DFT-r2SCAN run on cadmium(II) telluride (CdTe) (space group F-43m), three-layer (111) twin lamella, both faces together (remark: not checked against measurements) finished: fault energy per unit area = 9.2 mJ/m², unrelaxed fault energy = 9.4 mJ/m²
DFT-r2SCAN run on gallium(III) arsenide (GaAs) (space group F-43m), antiphase boundary with (110) as its boundary plane, after sliding sideways from the ideal structure, under 3% tensile strain along the plane's normal, counting the work against that constant stress (remark: not checked against measurements) finished: fault energy per unit area = 470 mJ/m²
PBEsol on r2SCAN geometries run on zinc(II) selenide (ZnSe) (space group F-43m), antiphase boundary with (110) as its boundary plane, after sliding sideways from the ideal structure, under 2% tensile biaxial strain in the plane (remark: not checked against measurements) finished: fault energy per unit area = 1663 mJ/m²
RPBE on r2SCAN geometries run on intrinsic stacking fault lying in the (111) plane of random substitutional fcc Ag0.833Al0.167, without segregation (remark: the same calculation in r2SCAN missed its lab check) finished: stacking-fault energy γSF = 4.5 mJ/m²
PBEsol on r2SCAN geometries run on gallium(III) antimonide (GaSb) (space group F-43m), antiphase boundary with (110) as its boundary plane, with 2×10²⁰ free holes per cm³ (remark: not checked against measurements) finished: fault energy per unit area = 165 mJ/m²
HSE06 on r2SCAN geometries run on aluminium antimonide (AlSb) (space group F-43m), (111) coherent twin boundary, a rotation twin, under 2% tensile biaxial strain in the plane (remark: not checked against measurements) finished: fault energy per unit area = 17.4 mJ/m²
PBEsol on r2SCAN geometries run on gallium(III) phosphide (GaP) (space group P6_3mc), I3 (T2) fault on the (0001) plane (remark: not checked against measurements) finished: fault energy per unit area = -49.0 mJ/m²
RPBE on r2SCAN geometries run on iridium (Ir) (space group Fm-3m), (111) coherent twin boundary, under 3% compressive strain along the plane's normal, counting the work against that constant stress (remark: not checked against measurements) finished: fault energy per unit area = 164 mJ/m²
PBEsol on r2SCAN geometries run on boron nitride (BN) (space group F-43m), (111) coherent twin boundary, a rotation twin, under 2% compressive biaxial strain in the plane (remark: not checked against measurements) finished: fault energy per unit area = 47.8 mJ/m²
LDA on r2SCAN geometries run on scandium trialuminide (Al3Sc) (space group Pm-3m), (111) coherent twin boundary, under 3% compressive strain along the plane's normal, counting the work against that constant stress (remark: not checked against measurements) finished: fault energy per unit area = 62.1 mJ/m²
PBEsol on r2SCAN geometries run on indium(III) phosphide (InP) (space group F-43m), (111) coherent twin boundary, a rotation twin, with 10×10²⁰ free electrons per cm³ (remark: not checked against measurements) finished: fault energy per unit area = 9.8 mJ/m²
RPBE on r2SCAN geometries run on Mg (space group P63/mmc), I3 (T2) stacking fault on (0001) (remark: not checked against measurements) finished: fault energy per unit area = 38.3 mJ/m²